Calculated properties

We ran DFT-PBEsol on Ti2Ni2GeSi [R3m] and found that its C13 is 96.00 GPa, its C33 is 306.2 GPa, its C44 is 91.01 GPa, its Poisson's ratio (Voigt–Reuss–Hill average) is 0.258, its aggregate compressional wave velocity V_P is 6.955 km s⁻¹ and its aggregate shear-wave velocity V_S is 3.974 km s⁻¹. When Hg2NiRh [P4/mmm] is calculated with DFT-PBEsol, the C13 is 151.2 GPa, the C33 is 189.3 GPa, the C44 is 95.10 GPa, the Poisson's ratio (Voigt–Reuss–Hill average) is 0.359, the aggregate compressional wave velocity V_P is 3.943 km s⁻¹ and the aggregate shear-wave velocity V_S is 1.847 km s⁻¹. We ran vdW-DF3-opt2 on KLiMgTe2 [P3m1] and found that its C13 is 13.17 GPa, its C33 is 38.33 GPa, its C44 is 15.74 GPa, its Poisson's ratio (Voigt–Reuss–Hill average) is 0.249, its aggregate compressional wave velocity V_P is 3.533 km s⁻¹ and its aggregate shear-wave velocity V_S is 2.041 km s⁻¹. When AgCu2Ga [P-6m2] is calculated with DFT-PBEsol, the C13 is 89.71 GPa, the C33 is 217.0 GPa, the C44 is 42.88 GPa, the Poisson's ratio (Voigt–Reuss–Hill average) is 0.340, the aggregate compressional wave velocity V_P is 4.548 km s⁻¹ and the aggregate shear-wave velocity V_S is 2.237 km s⁻¹. We ran DFT-PBEsol on AlIn2N4Sc [R-3m] and found that its C13 is 99.67 GPa, its C33 is 407.8 GPa, its C44 is 101.0 GPa, its Poisson's ratio (Voigt–Reuss–Hill average) is 0.259, its aggregate compressional wave velocity V_P is 7.359 km s⁻¹ and its aggregate shear-wave velocity V_S is 4.196 km s⁻¹. When Bi2Br2STe [P3m1] is calculated with rVV10, the C13 is 15.85 GPa, the C33 is 30.11 GPa, the C44 is 10.55 GPa and the Poisson's ratio (Voigt–Reuss–Hill average) is 0.292. We ran DFT-PBEsol on Ba2Bi2Mg2O [P63/mmc] and found that its C13 is 23.03 GPa, its C33 is 60.59 GPa, its C44 is 32.06 GPa, its Poisson's ratio (Voigt–Reuss–Hill average) is 0.248, its aggregate compressional wave velocity V_P is 3.418 km s⁻¹ and its aggregate shear-wave velocity V_S is 1.980 km s⁻¹. When PtCdAg2 [P4mm] is calculated with DFT-PBEsol, the C13 is 121.8 GPa, the C33 is 160.5 GPa, the C44 is 61.91 GPa, the Drude plasma energy ħω_p averaged over directions is 7.066 eV, the in-plane Drude plasma frequency is 6.987 eV and the ħω_p,c is 7.221 eV. When Se2SnZn [R3m] is calculated with rev-vdW-DF2, the C13 is 9.39 GPa, the C33 is 29.14 GPa, the C44 is 7.21 GPa and the Poisson's ratio (Voigt–Reuss–Hill average) is 0.272. We ran DFT (LDA) on NiTiZr2 [P4/mmm] and found that its C13 is 117.5 GPa, its C33 is 149.2 GPa, its C44 is 60.90 GPa, its Poisson's ratio (Voigt–Reuss–Hill average) is 0.353, its aggregate compressional wave velocity V_P is 5.216 km s⁻¹ and its aggregate shear-wave velocity V_S is 2.487 km s⁻¹. When RuTi2 [I4/mmm] is calculated with DFT-r2SCAN, the C13 is 105.5 GPa, the C33 is 281.9 GPa, the C44 is 81.34 GPa, the Poisson's ratio (Voigt–Reuss–Hill average) is 0.285, the aggregate compressional wave velocity V_P is 6.387 km s⁻¹ and the aggregate shear-wave velocity V_S is 3.504 km s⁻¹. We ran DFT-PBEsol on RhNiMg2 [P4/mmm] and found that its C13 is 89.60 GPa, its C33 is 163.1 GPa, its C44 is 83.78 GPa, its Poisson's ratio (Voigt–Reuss–Hill average) is 0.273, its aggregate compressional wave velocity V_P is 5.615 km s⁻¹ and its aggregate shear-wave velocity V_S is 3.137 km s⁻¹.